* PdAu<sub>4</sub>Ag<sub>3</sub> [I4/mmm, #139], (100) surface, 8.1 Å thick film: HSE12s density of states within about 0.2 eV of the Fermi energy 0.224 states/eV per atom
* V<sub>2</sub>Mo<sub>3</sub> [R-3m, #166], (10-11) surface, 10.8 Å thick film: DFT-r2SCAN density of states within about 0.2 eV of the Fermi energy 0.849 states/eV per atom
* Sc<sub>2</sub>RuCo [Fm-3m, #225], (110) surface, 8.8 Å thick film: DFT-r2SCAN density of states within about 0.2 eV of the Fermi energy 0.940 states/eV per atom
* Zr<sub>3</sub>SnN [Cmcm, #63], (100) surface, 6.9 Å thick film: DFT-PBEsol density of states within about 0.2 eV of the Fermi energy 0.842 states/eV per atom
* Y<sub>3</sub>ZnGa<sub>2</sub> [P4/mmm, #123]: DFT-PBEsol (remark: doubtful) density of states within about 0.2 eV of the Fermi energy 0.552 states/eV per atom
* MgPd<sub>4</sub>Sn<sub>2</sub> [R-3m, #166], (0001) surface, 7.2 Å thick film: DFT-r2SCAN density of states within about 0.2 eV of the Fermi energy 0.426 states/eV per atom
* RuIr<sub>4</sub> [I4/m, #87], (100) surface, 15.1 Å thick film: MGGAC density of states within about 0.2 eV of the Fermi energy 1.063 states/eV per atom
* ZrIrPdAl [F-43m, #216], (110) surface, 6.7 Å thick film: DFT-HSE06 density of states within about 0.2 eV of the Fermi energy 0.370 states/eV per atom
* Sc<sub>4</sub>RhInGa<sub>2</sub> [R-3m, #166], (11-20) surface, 4.7 Å thick film: optPBE-vdW density of states within about 0.2 eV of the Fermi energy 1.052 states/eV per atom
* LaZn<sub>2</sub>In, slab cut parallel to the (001) plane, ~8 Å thick, indexed on the ordered crystal's axes, outermost In replaced by Sn: DFT (LDA) density of states within about 0.2 eV of the Fermi energy 0.350 states/eV per atom
* TiNi<sub>5</sub>Cu<sub>2</sub> [I4/mmm, #139], (100) surface, 3.6 Å thick film: DFT-PBEsol density of states within about 0.2 eV of the Fermi energy 1.122 states/eV per atom
* NbIr<sub>4</sub>Al<sub>5</sub> [P4/mmm, #123], (110) surface, 8.4 Å thick film: DFT-HSE06 density of states within about 0.2 eV of the Fermi energy 0.298 states/eV per atom
* Au<sub>8</sub>Al [I4/mmm, #139], (101) surface, 7.2 Å thick film: HSEsol density of states within about 0.2 eV of the Fermi energy 0.306 states/eV per atom
* TaNbCrRu [P4mm, #99]: PBEsol+SOC density of states within about 0.2 eV of the Fermi energy 0.442 states/eV per atom
* MgHfZn [P4/nmm, #129]: rev-vdW-DF2 density of states within about 0.2 eV of the Fermi energy 0.547 states/eV per atom
* GdGa<sub>2</sub> [P6/mmm, #191], (11-20) surface, 8.4 Å thick film: DFT-PBEsol density of states within about 0.2 eV of the Fermi energy 0.871 states/eV per atom, degree of spin polarisation around E<sub>F</sub> -13.38 %, maximum local spin moment 7.080 μB
* Au<sub>4</sub>Ag [C2/m, #12]: rMS-RPBEl density of states within about 0.2 eV of the Fermi energy 0.270 states/eV per atom
* Ti<sub>2</sub>TaCu<sub>6</sub> [P6/mmm, #191], (11-20) surface, 10.9 Å thick film: r2SCAN+SOC density of states within about 0.2 eV of the Fermi energy 0.686 states/eV per atom
* Sc4C2SbTe [P-6m2], (11-20) surface, 5.2 Å film: DFT-r2SCAN density of states within about 0.2 eV of the Fermi energy 0.427 states/eV per atom
* AlSnS2 [I4/mcm], (100) surface, 15.6 Å film: DFT (LDA) density of states within about 0.2 eV of the Fermi energy 0.244 states/eV per atom
* Ir<sub>2</sub>Ni [I4/mmm, #139], (001) surface, 5.4 Å thick film: vdW-DF-C09 density of states within about 0.2 eV of the Fermi energy 1.587 states/eV per atom
* Co<sub>2</sub>NiAl<sub>5</sub> [I4mm, #107], (100) surface, 5.9 Å thick film: r2SCAN+rVV10 density of states within about 0.2 eV of the Fermi energy 0.550 states/eV per atom
* Nb<sub>2</sub>VC<sub>2</sub>, slab cut parallel to the (001) plane, thickness t ≈ 11 Å (ordered-cell indices): DFT-HSE06 density of states within about 0.2 eV of the Fermi energy 0.457 states/eV per atom
* Y3Pt2Si3 [Cmcm], (110) surface, 7.8 Å film: DFT-HSE06 density of states within about 0.2 eV of the Fermi energy 0.457 states/eV per atom